Calculated properties

- HgTl4S2 (P-1), I substituting for S, 1 in 10: GGA-PBEsol (remark: doubtful) substitution energy -0.25 eV
- Ca2AgN (001) surface (Cmcm), d_slab = 7.3 Å: r²SCAN work function 2.57 eV
- Y2FeCo3Si4 (P-4m2), neutral Co vacancy (site 3 of 3), 40-atom cell: GGA-PBEsol density of states within about 0.4 eV of the Fermi level 0.611 states/eV per atom
- La4Zr3O12 (R-3), neutral vacant zirconium site (site 1 of 2), supercell size: 38 atoms, reference: pure elements: BLYP (remark: doubtful: it includes the strain energy of another functional's geometry) formation energy 15.51 eV
- CsVI3 (10-10) surface (P63/mmc), d_slab = 6.9 Å: HSE (remark: not the ground state) net magnetic moment 0.60 μB/atom
- FrScSe2 (P63/mmc), (11-20) surface, 4.0 Å film: GGA-PBEsol ionization energy 4.84 eV
- ZrTi2VN4 (F222), neutral vacant titanium site (site 2 of 2), periodic cell with 32 atoms: vdW-DF density of states within about 0.4 eV of the Fermi level 0.407 states/eV per atom, spin polarisation near the Fermi level 1.52 %, net spin moment of the cell 0.488 μB, largest spin moment on one atom 1.609 μB
- Rb2AgCoCl6 (10-10) surface (P-3m1), d_slab = 11.8 Å: TM electron affinity 3.78 eV
- CoAl5 (P-3m1): PBEsol+DMFT largest lasting moment of a d shell in the paramagnet 0.367 μB, largest instantaneous moment of a d shell 1.434 μB, mass enhancement of the quasiparticles 1.352
- SrCu2As2, (100) film, thickness ≈ 11 Å, indices referred to the ordered cell, Pd substituted for the outermost Cu: r²SCAN density of states within about 0.2 eV of the Fermi level 0.400 states/eV per atom
- Cd2Zn4S3Se3 (Pmm2): HSE calculated widest gap near the Fermi level 2.133 eV, calculated gap between filled and empty levels 2.133 eV
- Sc6RuCo (100) surface (I4/mmm), d_slab = 11.1 Å: HSE (remark: doubtful: it includes the strain energy of another functional's geometry) surface energy 1.43 J/m2
- holmium orthovanadate (001) surface (I41/a), d_slab = 5.5 Å: GGA-PBEsol mean distance to the nearest neighbour 1.796 Å, distance between the film's outermost nuclei 4.548 Å, shortest distance between two atoms 1.682 Å
- Pt5Ni4 (001) surface (C2/m), d_slab = 7.6 Å: r²SCAN surface energy 2.13 J/m2
- Cs2HfBr4ClI (I4mm): LDA (remark: doubtful: it includes the strain energy of another functional's geometry) formation energy -1.95 eV/atom
- CaH2PbO2Br2 (Cm), (010) surface, 7.8 Å film: r²SCAN ionization energy 6.17 eV
- BaCaZnBi2 (Cmc21): PET-OMat-S (machine-learned potential) shear modulus (Hill average) 18.66 GPa, Young's modulus (Hill average) 46.56 GPa, Poisson's ratio (Hill average) 0.247, longitudinal speed of sound in a polycrystal 2.937 km/s, transverse speed of sound in a polycrystal 1.702 km/s, elastic Debye temperature 173.5 K
- ScZrP2 (R-3m), (11-20) surface, 7.4 Å film: r²SCAN work function 3.96 eV
- BiAlTe3 (010) surface (P21/m), d_slab = 16.6 Å: LDA electron affinity 4.44 eV
- Y2TaNbO8 (Cm): HSE lattice constant a 13.46 Å, lattice constant b 3.962 Å, lattice constant c 7.108 Å
- ZnCdGe2O6 (R3): r²SCAN calculated band gap 1.94 eV
- GeSi2N4 (Pm): GFN1-xTB (tight binding) calculated band gap 3.96 eV
- Ta2NiSi2 (C2/m): GGA-PBEsol bulk modulus 231 GPa
- SrPb2Te3 (P-3m1), (11-20) surface, 11.5 Å film: GGA-PBEsol calculated smallest direct gap 0.873 eV
- stannite Cu2CdGeTe4, selenium atom occupying a cadmium lattice site, site fraction 1/4: HSE (remark: doubtful: it includes the strain energy of another functional's geometry) substitution energy 2.25 eV
- Ni4PdGa3 (P4/mmm): WC density of states within about 0.4 eV of the Fermi level 0.439 states/eV per atom
- Nb3WMo6 (010) surface (P21/m), d_slab = 4.5 Å: PET-OMAD-S (machine-learned potential) surface energy 2.77 J/m2
- K2MgGeS4 (100) surface (C2), d_slab = 10.6 Å: HISS+SOC calculated band gap 4.01 eV
- TlFeBr3 (010) surface (Pnma), d_slab = 7.6 Å: HISS electron affinity 2.85 eV
- Y6In2CO (Fm-3m), neutral Y vacancy, 30-atom cell: HSE density of states within about 0.4 eV of the Fermi level 0.312 states/eV per atom
- MoVS3Se (Pm), sheet, 1 layer: LDA density of states within about 0.2 eV of the Fermi level 0.630 states/eV per atom
- ZrNiGe (P63mc): r2SCAN+rVV10 volume 15.7 Å³/atom